Simulation summary

calcium ruthenium rhodium oxide (Ca2RuRhO6) (C2/m), (110) surface, 5.9 Å thick by r2SCAN -> magnetic moment 0.21 μ_B/atom